First-principles data

crystal; space group; theory; result
cubic Ni3CoIr4Zr4Hf4; P-43m, no. 215; HSE12s; "average DOS within approximately ±0.4 eV of the Fermi level 0.565 states/eV per atom; spin polarization near E_F 1.63 %; max. atomic spin moment m_s 1.988 μ_B"
monoclinic AuAg4In intermetallic; C2/m, no. 12; DFT-PBEsol; "average DOS within approximately ±0.2 eV of the Fermi level 0.301 states/eV per atom; polycrystalline shear modulus in the Voigt-Reuss-Hill approximation 28.71 GPa; E_VRH 79.65 GPa; ν_H 0.387; isotropic aggregate V_P 3.632 km/s; transverse sound velocity v_t of the polycrystalline aggregate 1.558 km/s"